DFT results

orthorhombic Al3B2As5 (space group Imm2) | PBEsol+D3 | effective mass of electrons 0.29 m0
cubic Ti2CoCu (space group Fm-3m) | DFT-PBEsol | elastic modulus C44 45.66 GPa | VRH Poisson's ratio 0.404 | isotropic aggregate V_P 5.662 km s⁻¹ | S-wave velocity of the polycrystalline material 2.274 km s⁻¹ | elastic Debye temperature θ_D 323.9 K
triclinic Co2NiPt7Cu6 (space group P1) | DFT-HSE06 | magnetic moment per atom 0.41 μB/atom
tetragonal Ir3Co4Pt (space group P4mm), (110) facet, 3.7 Å thick layer | DFT-PBEsol (remark: doubtful) | density of states within about 0.2 eV of the Fermi energy 1.598 states/eV per atom
tetragonal ordered Ta0.2Nb0.8 (space group I4/m) | r²SCAN-L | theoretical band gap E_g 0.00 eV
tetragonal PrCu2P2 (space group P4/nmm) | DFT-PBEsol | density of states within about 0.4 eV of the Fermi energy 1.363 states/eV per atom | spin polarisation of the electronic states near the Fermi level 82.82 % | largest local magnetic moment (spin contribution) 1.983 μ_B
monoclinic ordered AlAs0.6Sb0.4 (space group Cm), (010) facet, 4.2 Å thick layer | PBEsol+D3 | ionization energy 5.32 eV
NdPt2 (space group Fd-3m), Gd substituting for Nd, 1 in 8 | DFT-PBEsol | density of states within about 0.4 eV of the Fermi energy 2.189 states/eV per atom | spin polarisation of the electronic states near the Fermi level 73.48 % | total magnetic moment per cell 29.88 μ_B | largest local magnetic moment (spin contribution) 7.002 μ_B
tetragonal KTlTe2 (space group I4/mcm), Sb atom occupying a Te lattice site (SbTe), substituted fraction x = 1/16 | DFT-r2SCAN | total magnetic moment per cell 1 μ_B | largest local magnetic moment (spin contribution) 0.442 μ_B
tetragonal ZrTiZnGa (space group I-4m2), Li atom occupying a Ga lattice site (LiGa), doped with 12.5% lithium | DFT-r2SCAN | density of states within about 0.4 eV of the Fermi energy 0.736 states/eV per atom
La2BiO5 (space group C2), neutral O interstitial, 32-atom cell | DFT (LDA) | theoretical occupied-unoccupied gap 1.063 eV
LaScP (space group I4/mmm), Mg substituting for Sc, 1 in 10 | r²SCAN+SOC (remark: doubtful: it includes the strain energy of another functional's geometry) | ΔE_sub 0.20 eV